rev-vdW-DF2 run on C_Ti defect at a depth of 0.6 Å in Si/Ti-terminated C54-TiSi2(131), off-site relaxation of C, indices for a cell with a < b < c (remark: this method missed its lab check on pure metals; metastable, as a structure with a displaced host atom lies lower) finished: substitution energy (C taken from gaseous CH4 minus 2 H2, Ti returned to solid Ti) = 4.68 eV, segregation energy (from the like site 4.6 Å deep, negative if this site is favored) = -1.50 eV
r²SCAN+rVV10 on rescaled rev-vdW-DF2 geometries run on substitutional Ge impurity at a lattice site 2.5 Å beneath the (111) surface of Mo (remark: the same calculation in rev-vdW-DF2 missed its lab check on pure metals) finished: substitution energy (Ge taken from solid Ge, Mo returned to solid Mo) = 0.51 eV, segregation energy (from the like site 5.2 Å deep, negative if this site is favored) = 0.12 eV
BEEF-vdW on rescaled rev-vdW-DF2 geometries run on N in place of one Si atom in the top plane of the Si-terminated hexagonal MoSi2(10-11) surface, structural relaxation displaces nitrogen from the site (remark: the same calculation in rev-vdW-DF2 missed its lab check on pure metals) finished: substitution energy (N taken from gaseous NH3 minus 3/2 H2, Si returned to solid Si) = 1.05 eV, segregation energy (from the like site 4.5 Å deep, negative if this site is favored) = -2.86 eV
r²SCAN+rVV10 on rescaled rev-vdW-DF2 geometries run on one zinc atom incorporated on the silicon sublattice of ScSi at 5.4 Å below the scandium-terminated (010) face, axes c < a < b (remark: the same calculation in rev-vdW-DF2 missed its lab check on pure metals; run without spin, though it may be magnetic) finished: substitution energy (Zn taken from solid Zn, Si returned to solid Si) = 1.03 eV
RPBE on rescaled rev-vdW-DF2 geometries run on I substituting for one Si atom at a depth of 3.8 Å in Co/Si-terminated CoSi2(110) (remark: the same calculation in rev-vdW-DF2 missed its lab check on pure metals) finished: substitution energy (I taken from gaseous HI minus ½ H2, Si returned to solid Si) = 4.02 eV
RPBE on rescaled rev-vdW-DF2 geometries run on one platinum atom incorporated on the ruthenium sublattice of RuAl at 4.3 Å below the aluminum-terminated (100) face (remark: the same calculation in rev-vdW-DF2 missed its lab check on pure metals) finished: substitution energy (Pt taken from solid Pt, Ru returned to solid Ru) = -1.33 eV
rev-vdW-DF2 run on In in place of one Rh atom 0.2 Å below the Al/Rh-terminated RhAl(110) surface, In relaxes off the site (remark: this method missed its lab check on pure metals) finished: substitution energy (In taken from gaseous InH3 minus 3/2 H2, Rh returned to solid Rh) = -1.18 eV, segregation energy (from the like site 4.3 Å deep, negative if this site is favored) = -3.01 eV
BEEF-vdW on rescaled rev-vdW-DF2 geometries run on Al-terminated γ-TiAl(110) surface with one topmost-layer Al atom replaced by Si, indices given with respect to the four-atom unit cell (remark: the same calculation in rev-vdW-DF2 missed its lab check on pure metals) finished: substitution energy (Si taken from solid Si, Al returned to solid Al) = -0.40 eV, segregation energy (from the like site 5.5 Å deep, negative if this site is favored) = -0.08 eV